Simulation summary

Calculations on an O atom (of a hydroxyl; neighbours Zn at 1.95 Å (which has 4 O), Zn at 2.13 Å (4 O), In at 2.22 Å (6 O); H at 0.996 Å; 1.0 Å from the defect) at interstitial H (charge -1; as a hydroxyl; nearest metals Zn at 2.3 Å, Zn at 2.4 Å, In at 2.5 Å, Ga at 2.6 Å and Ga at 2.8 Å) in amorphous multicomponent oxide with In, Ga and Zn cations in a mole ratio of 1:1:2 with DFT (r2SCAN) (remark: not checked against measurements; a learned potential made the glass; it may ionize in a larger cell; metals trap two of the electrons, and in HSE06 such forms are almost never as stable as charge +1; without the cell's charged background, about 0.2 eV higher per unit of positive charge; with the core hole its sign may differ) yield an initial-state O 1s core-level binding energy shift relative to the O average in the defect-free film of 0.30 eV and an O 1s binding energy shift without final-state effects, relative to the same atom in the absence of the defect of 0.77 eV.
With scalar-relativistic CCSD(T), we obtain for a free pair of neutral nitrogen and tellurium atoms (for the lowest-energy unrestricted determinant found) (remark: unlike r2SCAN's) a N↑ − N↓ at 1 Å separation of 1.